Computed values

According to HSE06, a B interstitial defect in rhombohedral Bi2Se3 (#166) (remark: a lower state may be missing; a further charge may be stable; this method missed its lab check) has a highest stable charge of 3 e and a lowest stable charge of 0.00 e. At the HSE06 on r²SCAN geometries level, an extra Ru atom in amorphous ZrSiO4 (charge +1, Fermi level at mid-gap, mean over cells' lowest sites) (remark: not checked against measurements; a learned potential made the glass) shows a solution energy (against a free Ru atom) of -3.21 eV. According to RPBE on rescaled r²SCAN geometries, a free-standing 1.13 nm thick (110) film of ZrN (Fm-3m) (7 atomic layers, 300 K, current along [001]) (remark: not checked against measurements) has a ballistic conductance per width (Fermi level shifted by -0.2 eV) of 10.1 G₀/nm, a ballistic conductance per width (Fermi level shifted by -0.1 eV) of 11.1 G₀/nm, a ballistic conductance per width (Fermi level shifted by +0.1 eV) of 12.2 G₀/nm and a ballistic conductance per width (Fermi level shifted by +0.2 eV) of 12.6 G₀/nm. At the RPBE//rev-vdW-DF2 level, the reaction 2 MoF5(g) + 10/3 (CH3)3CNH2(g) → Mo2N(s) + 10/3 CH3C(CH2)CH3(g) + 7/6 N2(g) + 10 HF(g) (remark: this method missed its lab check, putting depositions too far uphill) shows an electronic reaction energy of 4.75 eV, a reaction free energy with each gas at 1 bar (200 °C) of -1.91 eV, a reaction free energy with each gas at 1 bar (300 °C) of -3.16 eV and a reaction free energy with each gas at 1 bar (400 °C) of -4.41 eV. At the LC-ωPBE-D3(BJ)/SMD//B3LYP-D4 level, the aqueous cleavage of the Si-P bond of SiH2(OH)-PH2 (a cluster model of phosphorus-doped silicon) by water (helped by H3PO4) (3 additional explicit H₂O, etchant at 1 mol L⁻¹, associative reaction path) (remark: this method missed its lab check; the change with temperature is unreliable) shows a log10 of the Eyring rate per bond in s⁻¹ (80 °C, 1 mol/L of etchant) of 1.6 and a log10 of the Eyring rate per bond in s⁻¹ (160 °C, 1 mol/L of etchant) of 1.9. At the HISS level, Tc on a lattice site in diamond cubic Si (#227) (total magnetization (μB): 2 for q = +1, 1 for q = 0) shows a mass-weighted displacement ΔQ between the charge states (+1/0) of 0.73 amu^½ Å and a largest displacement of an atom between the charge states (+1/0) of 0.05 Å. According to a mean-field microkinetic model on rev-vdW-DF2 (worse than guessing on published processes), thermal ALD of ZrSi2 on Si-terminated ZrSi2(021) (axes c < a < b) from Zr(N(CH3)2)4, then SiH4, then H2 (doses: 10 Pa for 2 s then 100 Pa for 10 s then 100 Pa for 10 s, with 5 s purges) (remark: this model missed its lab check; growth from the precursor alone may be false; the model has no sink for the precursor's carbon, so any that stays limits growth; self-limited growth, with solid SiC favoured; the precursor alone deposits more if its residues can form a compound; not yet steady; growth that counts as self-limited may still rise with the dose) has a net Si growth per cycle (400 °C) of 4.9 atoms/nm² and a net Zr growth per cycle (400 °C) of 2.5 atoms/nm². At the r²SCAN level, brittle cleavage along a (111) sheet of Zn solutes occupying Rh lattice sites in cubic Rh (#225) (4.0 Zn atoms/nm² (1 per 4 primitive surface cells), charge-neutral supercell, cleaved between atomic layers 2.19 Å apart) (remark: not checked against measurements; r2SCAN probably overstates the clean faces' magnetism) shows a relaxed work of separation (both faces together) of 4.31 J/m². At the rev-vdW-DF2//r²SCAN+rVV10 level, the etch step *Al + *OH + HCl(g) → *Al-Cl + H2O(g) (HCl turning OH into H2O) on hydroxylated α-Al2O3(1-102) with 4.1 μ1-OH and 4.1 μ-OH per nm² (lateral cell size: 1.22 nm²) (remark: not checked against measurements; a better way to the gas may need less) shows a desorption energy of the gaseous product of 1.49 eV. According to r²SCAN+rVV10, Sn(NMe2)4 adsorbed on Ge(100)-(2×1), with one OH and one H on each dimer, and every OH on the same side of the row (associative (non-dissociative) adsorption at 0.78 nm⁻²) (remark: at best metastable, as a reacted form is lower in r2SCAN+rVV10) has a shortest bond from adsorbate Sn to surface O of 2.63 Å, a shortest hydrogen bond (O-H···N, from the surface's H to the acceptor) of 1.67 Å, a largest change in Sn-N bond length on adsorption of 0.065 Å and a largest change in C-N bond length on adsorption of 0.016 Å. According to HSE06 on r²SCAN geometries, an O atom (bonded to 3 Ga; 2.57 Å from the defect) at interstitial H (charge -1; as a hydroxyl; nearest metals Ga at 2.5 Å, Ga at 2.6 Å, In at 2.6 Å, Ga at 2.8 Å and In at 2.8 Å) in amorphous In-Ga mixed oxide with a molar In-to-Ga ratio of 1:2 (remark: such values missed their lab check; a learned potential made the glass; metals trap two of the electrons, and in HSE06 such forms are almost never as stable as charge +1; includes a lasting rearrangement of the glass) has a quadrupole coupling C_Q of ¹⁷O of 4.23 MHz. According to r²SCAN with semicore states, an O atom (bonded to 2 Ga and 1 Zn at 1.80 to 2.17 Å) in amorphous Ga-Zn mixed oxide with a molar Ga-to-Zn ratio of 2:1 (melt-quench model no. 5, without defects) (remark: such values missed their lab check; a learned potential made the glass) has a quadrupole coupling C_Q of ¹⁷O of 4.02 MHz. At the PBEsol (partly with r²SCAN force constants) + T-matrix and Boltzmann transport level, a Cd atom occupying a Ga lattice site in monoclinic Ga2O3 (1×10²⁰ cm⁻³ defects of charge -1 on octahedral gallium sites, free-carrier scattering omitted, a axis longest and b shortest) (remark: the same calculation in r2SCAN missed its lab check on dopants that give free carriers; the defect's scattering is probably a little low) shows a lattice thermal conductivity at 300 K (along a) of 10.6 W/(m K), a lattice thermal conductivity at 300 K (along b) of 17.4 W/(m K) and a lattice thermal conductivity at 300 K (perpendicular to a and b) of 13.7 W/(m K). According to rev-vdW-DF2, the reaction ScCp2Cl(g) + 5 Al(CH3)3(g) + 1/2 H2(g) → Al3Sc(s) + AlCp(g) + AlCl(g) + CpH(g) + 15 CH3(g) (remark: this method missed its lab check, putting depositions too far uphill) has an electronic reaction energy of 30.39 eV, a reaction free energy with each gas at 1 bar (200 °C) of 21.76 eV, a reaction free energy with each gas at 1 bar (300 °C) of 20.23 eV and a reaction free energy with each gas at 1 bar (400 °C) of 18.73 eV. At the r²SCAN level, an In atom (bonded to 5 O; 3.72 Å from the defect) at an O vacancy holding two H (charge 0; as two H on metals; the missing O was bonded to 2 In, 1 Ga and 1 Zn; nearest metals In at 2.0 Å, Ga at 2.3 Å, Zn at 2.6 Å, In at 2.6 Å and Zn at 3.5 Å) in amorphous InGaZnO4 of low density (4.75 g/cm³) (remark: not checked against measurements; a learned potential made the glass; includes a lasting rearrangement of the glass; with the core hole its sign may differ) shows an initial-state In 1s binding-energy shift (relative to its element's mean in the defect-free film) of -0.10 eV and an initial-state In 1s binding-energy shift (relative to the same atom without the defect) of 0.11 eV. At the HSE06 on r²SCAN geometries level, an O atom (bonded to 1 In and 2 Ga; to 1 In, 1 Ga and 1 Zn without the defect; 2.08 Å from the defect) at an O vacancy (charge +2; the missing O was bonded to 1 In, 2 Ga and 1 Zn; nearest metals Ga at 2.1 Å, Ga at 2.3 Å, In at 2.7 Å, Ga at 3.0 Å and Zn at 3.0 Å) in amorphous mixed oxide of indium, gallium and zinc in the atomic proportions 2:1:1 (remark: such values missed their lab check; a learned potential made the glass; includes a lasting rearrangement of the glass) shows a quadrupole coupling C_Q of ¹⁷O of 6.51 MHz.